Calculated properties

| Formula | System | Method | Remark | Contrib. of named motion to band [%] |
|---|---|---|---|---|
| OH-terminated α-cristobalite SiO2(101) with 4.9 single Si-OH groups per nm² | band of the torsion of OH bonded to Mo (mixed with the motion of the slab's own bonds; one mode per cell) at the reacting site after the step O-MoCl4* + H2O → O-MoCl3(OH)* + HCl (earlier: MoCl5 binds at O-H and loses Cl as HCl), 1.6 nm² cell | r2SCAN+rVV10 | the product may have lower forms; less sure, as it couples to atoms that were held | 65 |